We ran DFT-HSE06 on Ga3BP4 (R3m) and found that its calculated smallest direct gap is 1.541 eV and its hole mass (harmonic mean over directions) is 0.242 m_e. We ran DFT-HSE06 on Li3PSe4 (Pmn21) (at 3 GPa) and found that its calculated smallest direct gap is 2.989 eV. When hafnon (HfSiO₄) (+1.5% uniaxial strain along [001]) is calculated with B3PW91, the calculated smallest direct gap is 7.861 eV, the energy relative to the unstrained cell is 2.864 meV/atom and the uniaxial stress, positive in tension is 5.827 GPa. We ran r²SCAN0 on AlAsSiS (P3m1) and found that its calculated smallest direct gap is 3.719 eV. When cadmium gallium telluride (CdGa₂Te₄) (P4̄2m) is calculated with WC, the calculated smallest direct gap is 0.592 eV. We ran M05 on Sr₃SiO₅ (P4̄3m) and found that its calculated smallest direct gap is 5.713 eV. We ran DFT-HSE06 on lithium yttrium rhodium antimonide (LiYRhSb) (F4̄3m) (on the lattice of LiScRhSb) and found that its calculated smallest direct gap is 1.665 eV. When BaGe₂F₆ (Immm) is calculated with DD-r²SCANH, the calculated smallest direct gap is 6.751 eV. When silver cadmium zirconium sulfide (Ag₂CdZrS₄) (I4̄2m) is calculated with DFT-HSE06, the calculated smallest direct gap is 2.565 eV and the hole mass (harmonic mean over directions) is 1.386 m_e. When Cs₂PoI₆ (I4/m) is calculated with LDA+SOC, the calculated smallest direct gap is 1.010 eV. We ran B1WC on intermetallic LiVCoAl (F4̄3m) (+2.4% biaxial strain in the (001) plane) and found that its calculated smallest direct gap is 1.466 eV, its energy relative to the unstrained cell is 11.58 meV/atom and its mean in-plane stress, positive in tension is 6.854 GPa. When OsSi₄P₄ (P1) (+3% uniaxial strain along [010]) is calculated with HISS, the calculated smallest direct gap is 2.897 eV. We ran GW (G₀W₀@r²SCAN) on zinc-blende BeS (F4̄3m) (-0.5% biaxial strain in the (111) plane) and found that its calculated smallest direct gap is 7.482 eV. When rock-salt NaF (Fm-3m) is calculated with DFT (LDA), the calculated smallest direct gap is 6.401 eV. Experimentally, it has a band gap of 11.6 eV (NaCl structure). When Ti2SnGeO8 (Cmmm) (on the lattice of Hf2SnGeO8) is calculated with evGW0@r²SCAN, the calculated smallest direct gap is 3.001 eV. We ran DFT-HSE06 on LiZnSbO₄ (I4̄) and found that its calculated smallest direct gap is 3.856 eV.